Calculated properties

## Sn2Si7C [R3m]
PBEsol results
volume: 20 Å³ per atom

## AgTlVF6 [F-43m]
r2SCAN results
density of states within about 0.2 eV of the Fermi level: 0.918 states/eV per atom
spin polarisation near the Fermi level: 100 %
largest spin moment on one atom: 1.021 μB